Calculations on the V_Ta× defect in rhombohedral TaNb₅C₃ (R3) (36-atom cell) with DFT-PBEsol yield a density of states within about 0.4 eV of the Fermi level of 0.559 states/eV per atom.
Calculations on orthorhombic FeGeOSe (Pca2₁) with DFT-r2SCAN (remark: not the ground state) yield a theoretical band gap of 0.33 eV.
Calculations on monoclinic In₄GaAlN₃As₃ (Cm) with BEEF-vdW yield a density of states within about 0.4 eV of the Fermi level of 0.208 states/eV per atom and an energy of mixing from Ga5AlN3As3 and In5AlN3As3 in the P31m structure of -37.87 meV/atom.
Calculations on cubic V₃Ga₂N (P4₁32) with DFT-r2SCAN yield an energy of formation of -0.69 eV per atom.
Calculations on a 2D form of monoclinic ZrS₂Br₂ (C2/m) (1 layer) with rVV10 yield an energy of formation of -1.35 eV per atom.
With PET-OMAD-S (machine-learned potential), we obtain for tetragonal MoPd₈ (I4/mmm) a shear modulus (Hill average) of 71.75 GPa, a Young's modulus (Hill average) of 193.0 GPa, an elastic constant C11 of 317.5 GPa, an elastic constant C12 of 125.2 GPa, an elastic constant C13 of 177.2 GPa and an elastic constant C33 of 270.1 GPa.
Calculations on a neutral Ta-on-Mo antisite (site 1 of 3) in Ta3Mo3C4 (P4mm) (40-atom cell) with DFT-r2SCAN yield a mean outward shift of the defect site's first shell of neighbours of 0.023 Å and a largest shift of a host atom of 0.083 Å.
With DFT-r2SCAN, we obtain for orthorhombic Lu₂Sc₂CS₃ (Cmmm) a volume of 17.7 Å³ per atom.
Calculations on monoclinic K₃SiTe₃ (C2/m) with mTASK yield a theoretical widest gap near the Fermi level of 3.561 eV and a theoretical gap between filled and empty levels of 3.561 eV.
Calculations on monoclinic NbW₂Se₆ (Cm) with GFN1-xTB (tight binding) yield a volume of 18.1 Å³ per atom.
With DFT-PBEsol, we obtain for a cubic TiMnFeAl(110) slab (F4̄3m) (6.2 Å film) (remark: doubtful) a density of states within about 0.2 eV of the Fermi level of 1.057 states/eV per atom, a spin polarisation near the Fermi level of -30.39 % and a largest spin moment on one atom of 2.797 μB.
Calculations on the Zr_Pt× defect (5-fold site) in tetragonal ZrPt₂Si₂ (P4/nmm) (40-atom cell, from the pure elements) with DFT-r2SCAN yield a defect formation energy of 3.55 eV.